Calculated properties

With LAK on r2SCAN geometries, we obtain for an O atom (bonded to 2 In and 1 Ga; 2.79 Å from the defect) at interstitial H (charge +1; as a hydroxyl; nearest metals Ga at 2.4 Å, Ga at 2.5 Å, Ga at 2.9 Å, Ga at 2.9 Å and In at 3.4 Å) in amorphous In-Ga-Zn oxide (In:Ga:Zn = 2:3:1) (remark: such values missed their lab check; a learned potential made the glass) a ¹⁷O quadrupolar coupling constant C_Q of 4.19 MHz.
Calculations on an O atom (bonded to 2 In and 2 Zn; 3.53 Å from the defect) at interstitial H (charge +1; as a hydroxyl; nearest metals In at 2.6 Å, In at 2.6 Å, In at 2.7 Å, Zn at 2.8 Å and Zn at 2.9 Å) in amorphous ternary oxide containing indium and zinc in a mole ratio of 2 to 1 with HSE06 on r2SCAN geometries (remark: such values missed their lab check; a learned potential made the glass) yield a ¹⁷O quadrupolar coupling constant C_Q of -2.70 MHz.
Calculations on an O atom (bonded to 1 In and 2 Ga at 1.85 to 2.13 Å) (the 3rd highest in coupling of 3 such) in amorphous In-Ga oxide (In:Ga = 1:2) (defect-free, quenched sample 8) with HSE06 on r2SCAN geometries (remark: such values missed their lab check; a learned potential made the glass; the sign means little, as η is near 1) yield a ¹⁷O quadrupolar coupling constant C_Q of 4.80 MHz.
With HSE06 on r2SCAN geometries, we obtain for an O atom (bonded to 4 In and 1 Ga; 2.86 Å from the defect) at an O vacancy holding one H (charge +1; as H on metal; the missing O was bonded to 4 In; nearest metals In at 2.0 Å, In at 2.2 Å, In at 2.3 Å, In at 2.6 Å and In at 3.6 Å) in amorphous In-Ga oxide (In:Ga = 2:1) (remark: such values missed their lab check; a learned potential made the glass; the sign means little, as η is near 1) a ¹⁷O quadrupolar coupling constant C_Q of 0.70 MHz.
Calculations on an O atom (bonded to 2 In and 1 Zn; 3.44 Å from the defect) at an O vacancy (charge +2; the missing O was bonded to 1 Ga and 3 Zn; nearest metals Zn at 2.2 Å, Ga at 2.2 Å, Zn at 2.2 Å, Zn at 2.6 Å and Ga at 3.2 Å) in amorphous In-Ga-Zn oxide (In:Ga:Zn = 2:1:3) with DFT-r2SCAN (remark: such values missed their lab check; a learned potential made the glass; includes a lasting rearrangement of the glass) yield a ¹⁷O quadrupolar coupling constant C_Q of 4.95 MHz and an electric field gradient asymmetry parameter of 0.21.